Task: estimate the HISS result for an interstitial O2 molecule in amorphous InGaZnO4 (cooled at 3 K/ps) (remark: a learned potential made the glass; not checked against measurements, and a related check on crystals missed).
Answer: standard deviation over sites beside voids of the effective correlation energy U 0.28 eV